Computed values

formula & system & theory & remark & E$_m$ into a neighbouring V_Hf [eV] & activation energy of the vacancy hop relative to that of Hf itself (difference in barriers minus vacancy binding) [eV] \\
\hline
Nb at an Hf site in a-Hf$_{41}$Si$_{11}$N$_{48}$ & mean over sites & RPBE on r2SCAN geometries & not checked against measurements; a learned potential made the glass; the electronic state varies in some hops; sites were chosen for an easy hop of the host's atom & 1.57 & 0.20 \\